Computed values

Cs4TlBr5 (I4)
functional: HSE12s
computed VBM–CBM gap: 4.8 eV

VPd6In (P4/mmm)
functional: HSE06
net magnetization: 0.1 Bohr magnetons per atom